First-principles data

RPBE run on Mg3ZnSn2Si2O12 in R3 (remark: doubtful: it includes the strain energy of another functional's geometry) finished: energy of mixing from Zn2SnSiO6 and Mg2SnSiO6 in the R3 structure = -1.400 meV/atom